[DD-r²SCAN] monoclinic InGaZnO₄ (indium gallium zinc oxide) [P2/m], V_{Zn}, ordered cation arrangement, most stable geometry at each charge q (remark: not checked against measurements): relaxation volume in charge state -2 with the Fermi level at the valence band maximum = -1.4 Å3, relaxation volume in charge state -2 with the Fermi level at the conduction band minimum = -8.7 Å3, dE_f/dε_∥ ((001) biaxial strain, tension positive, charge state -2, E_F = E_VBM) = -149 meV/%, formation energy change per unit tensile strain under [100] uniaxial stress, q = -2, E_F at the valence band maximum = -36 meV/%
[RPBE] Ni [Fm-3m], Mo on Ni's site (remark: this method missed its lab check): trace of the relaxation volume tensor = 4.3 Å3, formation energy sensitivity to equibiaxial tensile strain in the (111) plane, ∂E_form/∂ε = -69 meV/%, formation energy change per unit tensile strain under [100] uniaxial stress = -14 meV/%
[DD-r²SCAN] 3C-carborundum [F4̄3m], Fe_{Si}, charge-state-specific ground-state geometry (remark: the spin is unsure; not checked against measurements): relaxation volume in charge state +1 with the Fermi level at the valence band maximum = 0.3 Å3, relaxation volume in charge state +1 with the Fermi level at the conduction band minimum = 0.0 Å3, biaxial strain coefficient of the defect formation energy ((001) plane, tensile positive), lowest value over all orientations, charge state +1, Fermi energy at the valence-band edge = -17 meV/%, maximum dE_f/dε over defect orientations for biaxial tensile strain in the (001) plane, q = +1, E_F at the VBM = 15 meV/%, strain derivative of the defect formation energy for uniaxial stress along [110] (tensile strain positive), charge state +1, E_F at the VBM, minimum over defect orientations = -9 meV/%, upper limit over orientations of the formation energy vs. tensile strain slope, uniaxial stress along [110], charge +1, Fermi energy at the valence band edge = 8 meV/%
[DD-r²SCAN] diamond cubic Si [Fd-3m], Al on Si's site next to Al on Si's site, in its lowest form at each charge: relaxation volume of the defect with charge 0 = 12.0 Å3, biaxial strain coefficient of the formation energy, (001) plane, tensile strain positive, charge state q = 0 = -94 meV/%, minimum ∂E_form/∂ε over orientations, uniaxial tension along [110] with lateral relaxation, charge state 0 = -91 meV/%, highest slope of formation energy vs. tensile strain among defect orientations, uniaxial stress along [110], charge 0 = 3 meV/%
[DFT-HSE06] orthorhombic Si₂N₂O (disilicon dinitride oxide) [Cmc2₁], Co_{Si}, charge-state-specific ground-state geometry (remark: not checked against measurements): relaxation volume in charge state -1 with the Fermi level at the valence band maximum = 10.0 Å3, relaxation volume in charge state -1 with the Fermi level at the conduction band minimum = 0.8 Å3
[HSEsol] wurtzite zinc(II) oxide [P6₃mc], F_{O}–Cu_{Zn}, charge-state-specific ground-state geometry (remark: not checked against measurements): relaxation volume of the defect with charge 0 = 5.1 Å3, biaxial strain coefficient of the formation energy, (001) plane, tensile strain positive, charge state q = 0 = -81 meV/%, minimum ∂E_form/∂ε over orientations, uniaxial tension along [100] with lateral relaxation, charge state 0 = -24 meV/%, highest slope of formation energy vs. tensile strain among defect orientations, uniaxial stress along [100], charge 0 = -21 meV/%
[DD-r²SCAN] hafnon (hafnium orthosilicate), Hᵢ–B_{Si}, charge-state-specific ground-state geometry (remark: the pair may not be bound; not checked against measurements): relaxation volume in charge state -2 with the Fermi level at the valence band maximum = 3.1 Å3, relaxation volume in charge state -2 with the Fermi level at the conduction band minimum = -4.7 Å3, dE_f/dε_∥ ((001) biaxial strain, tension positive, charge state -2, E_F = E_VBM) = -7 meV/%, strain derivative of the defect formation energy for uniaxial stress along [100] (tensile strain positive), charge state -2, E_F at the VBM, minimum over defect orientations = -33 meV/%, upper limit over orientations of the formation energy vs. tensile strain slope, uniaxial stress along [100], charge -2, Fermi energy at the valence band edge = 27 meV/%
[DFT-PBEsol] fcc aluminium, V_{Al}, most stable configuration on the diffusion path (remark: this method missed its lab check): trace of the relaxation volume tensor = -4.9 Å3
[DFT-PBEsol] Cu [Fm-3m], Y on Cu's site (remark: this method missed its lab check): trace of the relaxation volume tensor = 15.6 Å3, formation energy sensitivity to equibiaxial tensile strain in the (111) plane, ∂E_form/∂ε = -209 meV/%, formation energy change per unit tensile strain under [100] uniaxial stress = -28 meV/%
[DD-r²SCAN] zinc blende Si₀.₅Ge₀.₅ [F4̄3m], Oᵢ–B_{Si}, atomically ordered alloy, global-minimum geometry for each charge state q (remark: not checked against measurements): relaxation volume in charge state -1 with the Fermi level at the valence band maximum = -4.3 Å3, relaxation volume in charge state -1 with the Fermi level at the conduction band minimum = -1.7 Å3, biaxial strain coefficient of the defect formation energy ((001) plane, tensile positive), lowest value over all orientations, charge state -1, Fermi energy at the valence-band edge = 20 meV/%, maximum dE_f/dε over defect orientations for biaxial tensile strain in the (001) plane, q = -1, E_F at the VBM = 35 meV/%, strain derivative of the defect formation energy for uniaxial stress along [110] (tensile strain positive), charge state -1, E_F at the VBM, minimum over defect orientations = -43 meV/%, upper limit over orientations of the formation energy vs. tensile strain slope, uniaxial stress along [110], charge -1, Fermi energy at the valence band edge = 66 meV/%
[DFT-r2SCAN] PtAl2 [Fm-3m], O trapped at a vacancy of Al, O next to 3 Al, one Pt atom moved from its own site to a site of Al (remark: rough, from a coarse k-mesh): trace of the relaxation volume tensor = -6.8 Å3
[RPBE] C54 TiSi2 [Fddd], Sn on Ti's site (remark: not checked against measurements): trace of the relaxation volume tensor = 11.8 Å3, formation energy sensitivity to equibiaxial tensile strain in the (001) plane, ∂E_form/∂ε = -119 meV/%, formation energy change per unit tensile strain under [100] uniaxial stress = -21 meV/%